DFT results

C13H14Co (Pc)
functional: r²SCAN+rVV10
Co 3d orbital occupancy per atom: 7.6
centre of gravity of the occupied Co 3d states with respect to the top of the valence band: -2.40 eV
C 2p orbital occupancy per atom: 3.1
centre of gravity of the occupied C 2p states with respect to the top of the valence band: -7.09 eV
H 1s orbital occupancy per atom: 0.6
centre of gravity of the occupied H 1s states with respect to the top of the valence band: -7.63 eV

Sr2IrN (I-42d)
functional: r²SCAN+rVV10
Ir 5d orbital occupancy per atom: 7.8
occupied Ir 5d band center relative to the Fermi level: -3.02 eV
N 2p orbital occupancy per atom: 4.3
occupied N 2p band center relative to the Fermi level: -5.07 eV

CaCuAg2Al2 (Cmmm)
functional: DFT (r2SCAN)
Cu 3d orbital occupancy per atom: 9.8
occupied Cu 3d band center relative to the Fermi level: -3.35 eV
Ag 4d orbital occupancy per atom: 9.8
occupied Ag 4d band center relative to the Fermi level: -5.50 eV
Al 3p orbital occupancy per atom: 2.8
occupied Al 3p band center relative to the Fermi level: -3.10 eV

Ti5Ru6In (Immm)
functional: DFT (r2SCAN)
Ti 3d orbital occupancy per atom: 2.7
occupied Ti 3d band center relative to the Fermi level: -2.32 eV
Ru 4d orbital occupancy per atom: 7.4
occupied Ru 4d band center relative to the Fermi level: -2.45 eV
In 5s orbital occupancy per atom: 1.1
occupied In 5s band center relative to the Fermi level: -6.65 eV

Y5Co2Au (I4/mcm)
functional: DFT (r2SCAN)
Y 4d orbital occupancy per atom: 2.1
occupied Y 4d band center relative to the Fermi level: -1.65 eV
Co 3d orbital occupancy per atom: 7.9
occupied Co 3d band center relative to the Fermi level: -1.93 eV
Au 5d orbital occupancy per atom: 9.5
occupied Au 5d band center relative to the Fermi level: -5.04 eV

Ca8Pd2Bi (C2/m)
functional: DFT (r2SCAN)
Pd 4d orbital occupancy per atom: 9.7
occupied Pd 4d band center relative to the Fermi level: -3.07 eV
Bi 6s orbital occupancy per atom: 1.9
occupied Bi 6s band center relative to the Fermi level: -11.02 eV
Bi 6p orbital occupancy per atom: 4.9
occupied Bi 6p band center relative to the Fermi level: -2.55 eV

Ba2In4Ga3Ge (P-4m2)
functional: DFT (r2SCAN)
Ba 5p orbital occupancy per atom: 5.9
occupied Ba 5p band center relative to the Fermi level: -14.15 eV
In 5s orbital occupancy per atom: 1.1
occupied In 5s band center relative to the Fermi level: -5.81 eV
In 5p orbital occupancy per atom: 2.1
occupied In 5p band center relative to the Fermi level: -3.38 eV

Ti4AuC2Sb (P-6m2)
functional: DFT (r2SCAN)
Sb 5s orbital occupancy per atom: 1.6
occupied Sb 5s band center relative to the Fermi level: -10.40 eV
Sb 5p orbital occupancy per atom: 3.5